DFT results

| formula | symmetry | case | functional | remark | result |
|---|---|---|---|---|---|
| V$_{2}$AlC MAX phase | P6$_{3}$/mmc | spin-orbit: if heavy | r2SCAN meta-GGA | - | phonon-limited resistivity at 300 K along the best direction in r2SCAN, with any correction for spin-orbit coupling 13.79 μΩ cm; ratio of the highest to the lowest resistivity by direction in r2SCAN, with any correction for spin-orbit coupling 4.44; phonon-limited resistivity at 77 K by Ziman's formula in r2SCAN, with any correction for spin-orbit coupling 1.08 μΩ cm; rise of the phonon-limited resistivity with temperature at 300 K in r2SCAN, with any correction for spin-orbit coupling 0.458 % per K; Drude lifetime of the electrons at 300 K in r2SCAN, with any correction for spin-orbit coupling 15.6 fs; plasma energy in r2SCAN, with any correction for spin-orbit coupling 4.11 eV |
| LaBi$_{3}$Ge$_{3}$Se$_{3}$S$_{9}$ | R3c | - | r2SCAN meta-GGA | - | bulk modulus 37 GPa |
| ZrN | P63/mmc | spin-orbit: if heavy | r2SCAN meta-GGA | - | resistivity at 300 K of a square wire 8 nm wide in r2SCAN, with any correction for spin-orbit coupling 35.9 μΩ cm |
| Cs2Rb8Cr11Te16 | P1 | - | HSE06 hybrid DFT | - | computed band gap 1.57 eV |
| ThSnS | P4/nmm | (111) surface | r2SCAN+rVV10 | - | work function 3.18 eV |
| KCoPt$_{2}$O$_{6}$ (potassium cobalt platinum oxide) | P$\bar{3}$1m | temperature: 300 | r2SCAN+U | - | lattice thermal conductivity along c at 300 K by the Boltzmann equation in r2SCAN+U 1.24 W/(m K) |
| Ba3CaMg5Bi6 | Cm | - | r2SCAN meta-GGA | - | volume 35.0 Å³ per atom |
| MgGe4Te5 | I4 | - | r2SCAN+rVV10 | with spin-orbit coupling | energy above competing phases 51 meV/atom |
| Y$_{2}$AlTeSeBr$_{3}$Cl$_{2}$ | C2 | - | HSE06 hybrid DFT | - | computed band gap 3.56 eV |
| InTa$_{3}$Se$_{6}$ (indium tantalum selenide) | P$\bar{6}$2m | - | DFT (PBEsol) | - | volume 24.6 Å³ per atom |
| NdBiHf2O7 | Cc | - | HSE06 hybrid DFT | 4f levels left out | computed band gap 4.98 eV |
| intermetallic Ba$_{3}$Pt | P$\bar{3}$m1 | - | r2SCAN+rVV10 | - | largest atomic moment 0.06 μB; magnetisation 0.00 T; size of the spin polarisation at Fermi level 30 % |
| Sr6YAl(BO3)6 | R-3 | - | r2SCAN, without spin-orbit coupling | - | electron effective mass 0.54 electron masses |
| MgGeWO$_{6}$ | P4$_{2}$nm | - | r2SCAN+U | - | volume 10.3 Å³ per atom |
| SnSi (tin silicide) | P6$_{3}$mc | - | HSE06, on the structure from r2SCAN+rVV10 | - | electronic permittivity in HSE06 13.02 |
| MgZn$_{4}$O$_{5}$ (magnesium zinc oxide) | P2$_{1}$ | - | r2SCAN meta-GGA | - | formation energy -1.88 eV per atom |